According to DFT (PBEsol), In2Sc3YN6 (P3m1, trigonal) (remark: without LO-TO splitting) has a maximum zone-center phonon frequency (no LO-TO splitting) of 614 cm⁻¹.
According to DFT (PBEsol), Ga2In2As3Sb (Amm2, orthorhombic) has a formation energy from the elements of -0.18 eV/atom.